| formula | space group | system | functional | result |
|---|---|---|---|---|
| tetradymite-type Sb2Te2Se | R-3m, #166 | - | r²SCAN+rVV10 | formation energy per atom -0.20 eV/atom |
| Sc3Nb2Ge3 | P63/mcm, #193 | - | r²SCAN | shear elastic modulus 83 GPa; Young's modulus 204 GPa |
| Ag2Zn | P-3m1, #164 | non-spin-polarized | r²SCAN+rVV10 | mean atomic volume 15.9 A^3/atom |
| Fe6SiB (1 1 -1) | P21/m, #11 | - | r²SCAN | WF 4.12 eV |
| NbGa3B2 | P3m1, #156 | - | r²SCAN | mean atomic volume 13.6 A^3/atom |
| KGdYCl4 | P1, #1 | - | r²SCAN | formation energy per atom -2.18 eV/atom |
| Mg3NbO5 | P1, #1 | - | r²SCAN | mean atomic volume 10.3 A^3/atom |
| Pd6AuHg9Te2 | P-4m2, #115 | - | r²SCAN+rVV10 | net magnetic moment μ 0.00 Bohr magnetons per atom |
| PdIn | P213, #198 | - | GGA-PBEsol | calculated density 10.49 g/cm^3; energy relative to competing phases -11 meV per atom; Fermi-level density of states 0.33 per eV per atom |
| Mg3VO4 | I4132 | - | r²SCAN+DMFT at 600 K, paramagnetic | largest single-axis instantaneous local moment from dynamical mean-field theory 2.98 Bohr magnetons; max. long-lived local moment mz (DMFT, PM phase) 2.90 Bohr magnetons; paramagnetic DFT+DMFT gap 3.9 eV |
| K3Ni3GeTa3O17 | P3m1 | - | r²SCAN | calculated density 6.62 g/cm^3; energy relative to competing phases 57 meV per atom; cohesive energy 5.51 eV/atom |
| Ba2TeF2 | I4/mmm, #139 | - | r²SCAN+rVV10 | net magnetic moment μ 0.00 Bohr magnetons per atom |
| Al2Se3 | P3m1 | - | r²SCAN+rVV10 | net magnetic moment μ 0.00 Bohr magnetons per atom |
| Si3S7 | P-3m1, #164 | - | r²SCAN+rVV10 | maximum local magnetic moment 0.40 Bohr magnetons; saturation magnetisation μ_0M_s 0.00 T; E(lowest non-FM order) − E(FM) -1 meV per magnetic atom |
| Mn2VTe5 | C2, #5 | - | r²SCAN+rVV10 | maximum local magnetic moment 4.24 Bohr magnetons; saturation magnetisation μ_0M_s 0.60 T; absolute spin polarisation at the Fermi level 100 %; E(lowest non-FM order) − E(FM) 14 meV per magnetic atom |
| AgNbO3 | Pm-3m | - | r²SCAN | formation energy per atom -2.05 eV/atom |
| Ge3S5 | Cmcm, #63 | - | r²SCAN+rVV10 | calculated smallest direct gap 1.84 eV |
| CuTaWO7 | P1, #1 | - | r²SCAN+rVV10 | formation energy per atom -2.17 eV/atom |
| MgNb2O4 | Pbcm | - | r²SCAN | mean atomic volume 11.2 A^3/atom |
| CuMgMo2N3 | Pm, #6 | - | r²SCAN | calculated density 7.51 g/cm^3; energy relative to competing phases 59 meV per atom; cohesive energy 5.17 eV/atom; Fermi-level density of states 0.15 per eV per atom |
| Mg3NBr | R3m, #160 | - | HSE | calculated energy gap 0.00 eV |
| Cr3Si4O12 | P21, #4 | - | r²SCAN+U+rVV10 | formation energy per atom -2.73 eV/atom |
| LaCoC | P42/mmc | double counting: fixed, bands: pbesol, kelvin: 600 | PBEsol+DMFT at 600 K with a fixed double counting, paramagnetic | paramagnetic DMFT band gap 0.0 eV; mass renormalisation factor within DMFT 2.50; DMFT Sommerfeld coefficient Cel/T per formula unit 23.0 mJ/(mol K²); max. long-lived local moment mz (DMFT, PM phase) 0.80 Bohr magnetons; largest single-axis instantaneous local moment from dynamical mean-field theory 1.57 Bohr magnetons |
| Fe2PdS4 | I4/m | - | r²SCAN+rVV10 | calculated smallest direct gap 0.88 eV |